Calculated properties

crystal, case, functional, remark, "common logarithm of the defect's effective diffusion coefficient in cm² s⁻¹, 100 °C, E_F = E_C, trapping at charge -1 included", "common logarithm of the defect's effective diffusion coefficient in cm² s⁻¹, 200 °C, E_F = E_C, trapping at charge -1 included", "common logarithm of the defect's effective diffusion coefficient in cm² s⁻¹, 300 °C, E_F = E_C, trapping at charge -1 included", "common logarithm of the defect's effective diffusion coefficient in cm² s⁻¹, 400 °C, E_F = E_C, trapping at charge -1 included"
interstitial H in amorphous InGaZnO4 of low density (5.24 g/cm³), mean over samples, r2SCAN + transition-state theory, "a learned potential made the glass; the activation energy is too high, to judge by measurements", -18.4, -14.9, -12.7, -11.1